Ag1 P1 S1 (Pnma, orthorhombic), +1.2% biaxial strain in the (001) plane; PBEsol; calculated electronic band gap: 0.00 eV